{"formula": "orthorhombic GaSbS", "sg": "Cmc2_1, No. 36", "xc": "r²SCAN+rVV10", "band centre from the Fermi level (filled shells, Sb 5p) [eV]": -2.82, "electrons per atom (filled shells, S 3p)": 4.6, "band centre from the Fermi level (filled shells, S 3p) [eV]": -4.27}
{"formula": "hexagonal U3ZrSb5", "sg": "P6_3/mcm, No. 193", "xc": "r²SCAN+rVV10", "band centre from the Fermi level (filled shells, Sb 5s) [eV]": -9.62, "electrons per atom (filled shells, Sb 5p)": 3.3, "band centre from the Fermi level (filled shells, Sb 5p) [eV]": -2.96}
{"formula": "Ag2PbCl6", "sg": "C2/c", "xc": "r²SCAN+rVV10", "band centre from the Fermi level (filled shells, Cl 3p) [eV]": -2.46}
{"formula": "monoclinic Sr2InBiAs", "sg": "P2_1/m, No. 11", "xc": "r²SCAN+rVV10", "band centre from the Fermi level (filled shells, Bi 6p) [eV]": -2.19, "electrons per atom (filled shells, As 4s)": 1.7, "band centre from the Fermi level (filled shells, As 4s) [eV]": -10.70, "electrons per atom (filled shells, As 4p)": 4.6, "band centre from the Fermi level (filled shells, As 4p) [eV]": -2.43}
{"formula": "Pa3As4", "sg": "I-43d", "xc": "r2SCAN", "band centre from the Fermi level (filled shells, As 4p) [eV]": -3.12}
{"formula": "monoclinic BaHfZnAs3", "sg": "P2_1/m, No. 11", "xc": "r²SCAN+rVV10", "band centre from the Fermi level (filled shells, As 4s) [eV]": -10.18, "electrons per atom (filled shells, As 4p)": 4.2, "band centre from the Fermi level (filled shells, As 4p) [eV]": -2.02}
{"formula": "tetragonal UFe2P2", "sg": "I4/mmm, No. 139", "xc": "r2SCAN", "band centre from the Fermi level (filled shells, P 3p) [eV]": -5.06}
{"formula": "monoclinic La4CTe2S", "sg": "P2/m, No. 10", "xc": "r²SCAN+rVV10", "band centre from the Fermi level (filled shells, Te 5s) [eV]": -11.54, "electrons per atom (filled shells, Te 5p)": 4.4, "band centre from the Fermi level (filled shells, Te 5p) [eV]": -3.23, "electrons per atom (filled shells, S 3p)": 4.5, "band centre from the Fermi level (filled shells, S 3p) [eV]": -4.47}